DFT results

Q: What does PBEsol on HSE06 geometries give for Pd on Si's site in 4H-SiC (P63mc) (4H polytype, charge 0, spin 1, on the hexagonal site of Si, about Cs symmetry, nucleus: C with 4 Si at 1.88 to 1.89 Å, 4.76 Å from the atom with the most spin, mean of 3 alike) (remark: the ground state is unsure)?
A: The ¹³C isotropic hyperfine parameter a_iso is 7.13 MHz, the dipolar part of the ¹³C hyperfine interaction, (A∥ − A_iso)/2 is 1.54 MHz and the atomic spin population (Voronoi partitioning) is 0.029 electrons.